Calculated properties

When Zn cluster with 3 atoms on Ta(110) (lowest in energy among the flat-lying isomers) is calculated with r2SCAN+rVV10, the shortest Zn-Zn distance within the cluster is 2.66 Å, the shortest distance to a surface Ta atom is 2.64 Å, the net Bader charge on the cluster is -0.78 e, the net Hirshfeld spin moment on the cluster is 0.0 μB and the adhesion energy against the free cluster frozen in this shape (positive if bound) is 5.98 eV.